Simulation summary

## In2GaAlS6 in R3, R3 order with 88% unlike pairs
PBE+D2 results
remark: doubtful: it includes the strain energy of another functional's geometry
enthalpy of formation: -0.63 eV/atom

## In3Sn in Pmmn
DFT (PBEsol) results
atomic volume: 25.9 Å^3/atom